{"compound": "NbTi3Si8", "space_group": "Pmm2", "method": "r²SCAN", "remark": "doubtful: it includes the strain energy of another functional's geometry", "formation energy [eV/atom]": -0.5}
{"compound": "AuInFe4Se8", "space_group": "F-43m", "method": "r²SCAN", "remark": "doubtful: it includes the strain energy of another functional's geometry", "formation energy [eV/atom]": -0.2}
{"compound": "antiperovskite Cr3GaN", "method": "PBE", "formation energy [eV/atom]": -0.2}
{"compound": "NbTi3C2Si2", "space_group": "Pmm2", "method": "PBE", "remark": "doubtful: it includes the strain energy of another functional's geometry", "formation energy [eV/atom]": -0.3}
{"compound": "TaNb5N6", "space_group": "P-6m2", "method": "PET-OMat-S (machine-learned potential)", "formation energy [eV/atom]": -1.1}
{"compound": "MgZn5Se3Te3", "space_group": "P3m1", "method": "WC", "formation energy [eV/atom]": -0.5}
{"compound": "potassium metasilicate", "space_group": "Cmc2_1", "method": "PBEsol", "formation energy [eV/atom]": -2.4, "expt.": "K2SiO3 (phase not stated): formation enthalpy = -365.9 kcal/mol (298 K)"}
{"compound": "aluminum orthotantalate", "space_group": "P-4m2", "method": "LDA", "formation energy [eV/atom]": -3.1}
{"compound": "HfWO5", "space_group": "Amm2", "method": "PW91", "remark": "doubtful: it includes the strain energy of another functional's geometry", "formation energy [eV/atom]": -2.8}
{"compound": "Mg3P2", "space_group": "P-3m1", "method": "PBEsol", "formation energy [eV/atom]": -0.6, "expt.": "Mg3P2 (cubic, Ia-3): formation enthalpy = -466 kJ/mol"}
{"compound": "ScRuGa2", "space_group": "Fm-3m", "method": "revPBE", "formation energy [eV/atom]": -0.5}
{"compound": "Pb6S5Se", "space_group": "P2/m", "method": "r²SCAN", "formation energy [eV/atom]": -0.7}
{"compound": "rhombohedral bismuth iron oxide", "method": "r²SCAN", "remark": "doubtful: it includes the strain energy of another functional's geometry", "formation energy [eV/atom]": -1.5}
{"compound": "TiSnS4", "system": "two-dimensional crystal", "method": "RPBE", "remark": "doubtful: it includes the strain energy of another functional's geometry", "formation energy [eV/atom]": -0.7}
{"compound": "LaMn3Si2", "space_group": "P6/mmm", "system": "FM", "method": "PBEsol", "formation energy [eV/atom]": -0.4}
{"compound": "Li2MnF6", "space_group": "P-3m1", "method": "PBE+U", "formation energy [eV/atom]": -2.9}